Simulation summary

[r2SCAN ΔSCF] amorphous HfO2 between TiN(111) electrodes with 5.2 more O per nm², Ti atom (bonded to 3 N at 2.04 to 2.06 Å and 3 O at 2.13 to 2.34 Å; in the electrode's outer plane) in a stack (remark: atoms' shifts narrowly missed their lab check; one small model of the interface; the stack has a lower, rebuilt form): Ti 2p3/2 core-level binding energy referenced to E_F and calibrated against one experimental peak = 455.05 eV, Ti 2p chemical shift from the mean binding energy in the electrode interior = -0.15 eV
[RPBE ΔSCF on r2SCAN+rVV10 geometries] clean C54 TiSi2(001) surface, surface Ti atom (bonded to 8 Si, and to Cl and Mo of the adsorbate; 0.1 Å above the adsorbate-free surface's top heavy atom) beside reacted MoO2Cl2 (split into ClMoO2 (on Si and Ti) and Cl (on Ti)), adsorbed at a surface density of 0.64 × 10¹⁴ per cm² (remark: its lab check passed, but had no case like this; the thin slab distorts; the surface is metastable, as it has a lower form; its calibration, in a metal, may not carry over; other products may be lower): Ti 2p3/2 core-level binding energy relative to E_F (calibrated against one experimental peak) = 453.97 eV
[HSE06 ΔSCF on r2SCAN+rVV10 geometries] TiO2(001) (anatase, hydroxylated, terminal OH at 4.7 nm⁻²), Ti atom (in Cl3Ti; bonded to 3 Cl, and to 2 O of the surface) of the adsorbed product of the step O-H* + TiCl4 → O-TiCl3* + HCl, adsorbed at a surface density of 0.78 × 10¹⁴ per cm² (remark: its lab check passed, but had no case like this; the real surface's full reconstruction is left out; its calibration, in a metal, may not carry over; the product may have lower forms; less sure, as electrons probably drifted into a level that the hole pulls down; less sure for a transition metal in a compound): binding energy E_b of the titanium 2p3/2 level with respect to the vacuum level of the surface without adsorbates (calibrated to one measured line) = 463.52 eV
[r2SCAN ΔSCF on r2SCAN+rVV10 geometries] bare RuAl(110), Ti atom (bonded to 4 Cl, and to Ru of the surface) of intact adsorbed TiCl4, coverage 1.00 per nm² (remark: its lab check passed, but had no case like this; partly dissociated, with a bond stretched by over 18%; its calibration, in a metal, may not carry over; at best metastable, as a reacted form is lower; less sure for a transition metal in a compound): Ti 2p3/2 core-level binding energy relative to E_F (calibrated against one experimental peak) = 454.72 eV
[r2SCAN ΔSCF on r2SCAN+rVV10 geometries] pristine TiN(100), surface Ti atom (bonded to 5 N, and to O of the adsorbate; 0.1 Å below the adsorbate-free surface's top heavy atom; one of 2 alike) beside reacted hexafluoroacetylacetone (enol) (split into C5H2F5O2 (on Ti) and F (on Ti)), adsorbed at a surface density of 0.86 × 10¹⁴ per cm² (remark: its lab check passed, but had no case like this; its calibration, in a metal, may not carry over; other products may be lower): Ti 2p3/2 core-level binding energy relative to E_F (calibrated against one experimental peak) = 454.91 eV
[PBEsol ΔSCF on r2SCAN+rVV10 geometries] O(2×2)/Ru(0001) surface with hcp-site O at 1/4 ML coverage, Ti atom (bonded to 4 N, and to O of the surface) of intact adsorbed Ti(NMe2)4, adsorbed at a surface density of 0.99 × 10¹⁴ per cm² (remark: its lab check passed, but had no case like this; its calibration, in a metal, may not carry over; less sure for a transition metal in a compound): Ti 2p3/2 core-level binding energy relative to E_F (calibrated against one experimental peak) = 455.26 eV
[PBEsol ΔSCF on r2SCAN geometries] Ti3AlC–monoclinic HfO2–Ti3AlC junction with all three layers (001)-oriented, Ti atom (bonded to 1 H at 2.03 Å, 2 C at 2.10 to 2.11 Å and 2 Al at 2.80 to 2.96 Å; bonded to the added H; 4.1 Å into the electrode from the electrode's outer plane) at interstitial H (4.1 Å into the electrode from the electrode's outer plane) in a stack (remark: atoms' shifts narrowly missed their lab check; one small model of the interface; the stack's own moments are left out): Ti 2p3/2 core-level binding energy referenced to E_F and calibrated against one experimental peak = 454.63 eV, Ti 2p CLS vs. the average BE in the defect-free electrode interior = 0.04 eV, initial-state Ti 2p CLS vs. the mean electrode-interior line without the defect = 0.05 eV, total minus initial-state Ti 2p core-level shift, both measured from the mean line inside the electrode in the defect-free model = -0.01 eV
[HSE06 ΔSCF on r2SCAN+rVV10 geometries] NH2- and NH-covered beta-phase Si3N4(0001) (6.0 and 6.0 per nm², respectively), Ti atom (in C4H14N3Ti; bonded to 3 N, and to N of the surface) of the adsorbed product of the step N-Ti(NMe2)3* + NH3 → N-Ti(NH2)(NMe2)2* + HNMe2 (earlier: Ti(NMe2)4 binds at N-H and loses NMe2 as HNMe2), adsorbed at a surface density of 0.67 × 10¹⁴ per cm² (remark: its lab check passed, but had no case like this; its calibration, in a metal, may not carry over; the product may have lower forms; less sure, as electrons probably drifted into a level that the hole pulls down; less sure for a transition metal in a compound): binding energy E_b of the titanium 2p3/2 level with respect to the vacuum level of the surface without adsorbates (calibrated to one measured line) = 460.02 eV
[LAK ΔSCF on r2SCAN geometries] monoclinic ZrO2(010) slab contacted on both sides by TiN(001), with a surplus of 5.5 O atoms nm⁻², Ti atom (bonded to 1 O at 1.85 Å and 5 N at 2.11 to 2.34 Å; 2.0 Å from the defect's centre; in the electrode's outer plane) at an O vacancy (2.0 Å into the monoclinic ZrO2(010) from the electrode's outer plane) in a stack (remark: atoms' shifts narrowly missed their lab check; one small model of the interface; includes a wider rearrangement of the stack; atoms move off their sites; the defect has rebonded away from its first site): Ti 2p3/2 core-level binding energy referenced to E_F and calibrated against one experimental peak = 455.98 eV, Ti 2p CLS vs. the average BE in the defect-free electrode interior = 1.07 eV
[r2SCAN ΔSCF] orthorhombic Hf0.5Zr0.5O2 between TiN(111) electrodes with 5.6 more O per nm², Ti atom (bonded to 1 H at 1.74 Å and 5 N at 2.14 to 2.20 Å; bonded to the added H; 2.3 Å into the electrode from the electrode's outer plane that the polarization points towards) at interstitial H (2.6 Å into the electrode from the electrode's outer plane that the polarization points towards) in a stack (remark: atoms' shifts narrowly missed their lab check; one small model of the interface; the oxide has a head-to-head domain wall): Ti 2p3/2 core-level binding energy referenced to E_F and calibrated against one experimental peak = 455.04 eV, Ti 2p CLS vs. the average BE in the defect-free electrode interior = -0.12 eV
[r2SCAN ΔSCF on HSE06 geometries] amorphous SiO2 with an amorphous HfO2 overlayer, added Ti atom (bonded to 6 O at 1.78 to 2.27 Å; 0.4 Å into the amorphous HfO2 from the interface) at Ti on Hf's site (charge 0; 0.4 Å into the amorphous HfO2 from the interface) in a stack (remark: atoms' shifts narrowly missed their lab check; one small model of the interface; a final state kept from drawing electrons into an empty level): Ti 2p3/2 binding energy relative to the valence band maximum of amorphous HfO2, calibrated to one measured peak = 456.57 eV